{"compound": "CdSbP", "space_group": "C2", "system": "+1.5% uniaxial strain along [100]", "method": "HSE", "remark": "without LO-TO splitting", "top zone-centre optical mode [cm^-1]": 436}
{"compound": "Zr2RuAl3", "space_group": "R-3m", "method": "LAK", "volume [A^3/atom]": 18}
{"compound": "NaBaSrO6I", "space_group": "R3", "method": "MACE-MPA-0 (machine-learned potential)", "elastic stiffness constant C44 [GPa]": 17.46, "VRH Poisson's ratio": 0.285, "polycrystalline longitudinal sound velocity [km/s]": 3.847, "v_t (polycrystal) [km/s]": 2.109, "Debye characteristic temperature from elastic data [K]": 264.8}
{"compound": "CuMg2AlS4", "space_group": "I-4", "method": "HSE", "formation energy per atom [eV atom⁻¹]": -1.3}